Simulation summary

Substitutional Cl on the O site (Cl_O) in bixbyite indium(III) oxide [Ia-3] (charge state +1, free-carrier scattering neglected, defect concentration 1 × 10²⁰ cm⁻³) was studied in r2SCAN + T-matrix and Boltzmann transport (remark: this method missed its lab check on dopants that give free carriers; the defect's scattering is probably a little low), where its lattice thermal conductivity at 300 K (free paths limited by boundaries to 20 nm) equals 3.50 W/(m K), its lattice thermal conductivity at 300 K (free paths limited by boundaries to 100 nm) equals 5.70 W/(m K) and its lattice thermal conductivity at 300 K (free paths limited by boundaries to 1000 nm) equals 9.56 W/(m K).
a Si DB backed by three C atoms near the 4H-SiC(1-100)/SiO2 interface (site 0.3 Å into 4H-SiC from slab interface 1) was studied in HSE06 (remark: one site in one model; this method failed its lab check), where its transition level above valence band of 4H-SiC (+1/0) equals 1.57 eV and its transition level above valence band of 4H-SiC (0/-1) equals 2.95 eV.
Within LAK on r2SCAN geometries, an O atom (bonded to 3 Ga at 1.85 to 2.08 Å) in a-InGaO (In:Ga = 1:1) (pristine structure from quench run 1) (remark: such values missed their lab check; a learned potential made the glass) is found to have a quadrupole coupling C_Q of ¹⁷O of 5.07 MHz.
The reaction HfCp(NMe2)3 → Hf(C5H5)(NMe2)2* + NMe2* (HfCp(NMe2)3 = (cyclopentadienyl)tris(dimethylamido)hafnium) at a full inhibitor layer of trimethylamine (bound by NMe3 → C3H8N* + ½ H2; 3.2 per nm²), less one molecule per cell, on clean ruthenium (0001) surface (at a gas pressure of 10 Pa, in a 1.57 nm² simulation cell) was studied in transition-state theory on optB88-vdW//r2SCAN+rVV10 (remark: not checked against measurements; an unconfirmed saddle; the inhibitors move aside, over an unknown barrier; with estimated vibrations), where its log10 of the rate constant of the reaction from the adsorbed state in s⁻¹ (250 °C) equals -11.3.